First-principles data

PBEsol ΔSCF on r²SCAN+rVV10 geometries predicts that a surface Al atom (bonded to 3 O, and to N of the adsorbate; 0.3 Å above the adsorbate-free surface's top heavy atom) beside intact adsorbed HNMe2 on clean (0001) face of Al2O3 in the alpha phase (adsorbate coverage of 0.73 per nm²) has an Al 2p3/2 binding energy shift relative to the substrate peak of -0.38 eV.

HSE06 ΔSCF on r²SCAN+rVV10 geometries gives a surface Al atom (bonded to 3 N, and to O of the adsorbate; 0.1 Å above the adsorbate-free surface's top heavy atom) beside intact adsorbed acetylacetone (enol) on bare AlN(10-10) (coverage 1.08 per nm²) (remark: its lab check passed, but had no case like this; at best metastable, as a reacted form is lower) an Al 2p3/2 binding energy shift relative to the substrate peak of 0.93 eV.

PBEsol ΔSCF on r²SCAN+rVV10 geometries predicts that an Al atom (bonded to 3 Cl, and to O of the surface) of intact adsorbed AlCl3 on (101)-oriented α-cristobalite SiO2 with 4.9 × 10¹⁴ surface Si-CH3 groups/cm² (adsorbate coverage of 0.61 per nm²) (remark: not checked against measurements) has an Al 2p3/2 binding energy shift relative to Al bonded to 3 Cl in gas-phase AlCl3 of -2.46 eV.

RPBE ΔSCF on r²SCAN+rVV10 geometries predicts that a surface Al atom (bonded to 6 Ru and 4 Al, and to Cl of the adsorbate; level with the adsorbate-free surface's top heavy atom) beside reacted AlMeCl2 (split into CH3AlCl (on Ru) and Cl (on Al and Ru)) on bare RuAl(110) surface (adsorbate coverage of 1.00 per nm²) (remark: its lab check passed, but had no case like this; other products may be lower) has an Al 2p3/2 binding energy shift relative to the substrate peak of 0.78 eV.

r²SCAN ΔSCF on r²SCAN+rVV10 geometries gives a surface Al atom (bonded to 6 Ni and 4 Al, and to B of the adsorbate; level with the adsorbate-free surface's top heavy atom; one of 2 alike) beside reacted B2H6 (split into B2H5 (on Al and Ni) and H (on Ni)) on bare NiAl(110) surface (adsorbate coverage of 1.08 per nm²) (remark: its lab check passed, but had no case like this; other products may be lower) an Al 2p3/2 binding energy shift relative to the substrate peak of 0.27 eV, an Al 2p3/2 core-level shift excluding final-state screening, relative to the same line of the substrate of 0.42 eV and a core-hole screening contribution to the Al 2p3/2 BE shift relative to the substrate signal of -0.15 eV.

PBEsol ΔSCF on r²SCAN+rVV10 geometries gives an Al atom (bonded to 3 Cl, and to O of the surface) of intact adsorbed AlCl3 on OH/H-terminated Si(100)-(2×1) (one of each per dimer, all OH on the same side of the dimer row) (adsorbate coverage of 0.85 per nm²) (remark: not checked against measurements) an Al 2p3/2 binding energy shift relative to Al bonded to 3 Cl in gas-phase AlCl3 of -3.01 eV.